Ge₂Sb₂Se₅ in Cm, no. 8, +0.5% uniaxial strain parallel to [100]
functional: evGW0@r²SCAN
remark: doubtful: the gap is so narrow that the bands may be crossed or inverted
calculated smallest direct gap: 0.132 eV

PtSSe in P3m1, no. 156, +1% uniaxial strain parallel to [112̄0]
functional: r²SCAN+D3(BJ)
remark: doubtful: the gap is so narrow that the bands may be crossed or inverted
calculated band gap: 0.14 eV

SrCaPd2O6 in Amm2, -1.6% uniaxial strain along [010]
functional: LAK
calculated smallest direct gap: 1.072 eV

Mg₂ZnHgSSe₃ in Pm, no. 6, 2 GPa
functional: PBEsol
mean electron effective mass: 0.10 m_e

C12H12N2Po2 in P-1
functional: rVV10
calculated smallest direct gap: 0.652 eV

Co₃GeSi in Cmcm, no. 63, -1.6% isotropic strain within the (001) plane
functional: PBEsol
longest distance from Si to its first shell of neighbours: 2.378 Å
strain normal to the (001) plane: 1.369 %

C₁₀H₈N₂Te₂ in P2₁/c, no. 14
functional: r²SCAN+D3(BJ)
mean electron effective mass: 1.93 m_e

BaTiTe₃ in P3m1, no. 156
functional: LAK
hole mass (harmonic mean over directions): 0.844 m_e

AgScPt₂Ga₂ in P3̄m1, no. 164
functional: HSE06
calculated band gap: 0.00 eV

Sr₂CaBN₃ in P4/mmm, no. 123
functional: BEEF-vdW
formation energy: -1.01 eV/atom

ScZrN₂ in P4/mmm, no. 123
functional: TM
formation energy: -2.00 eV/atom

Ir₇Al in I4/mmm, no. 139
functional: PBEsol
calculated band gap: 0.00 eV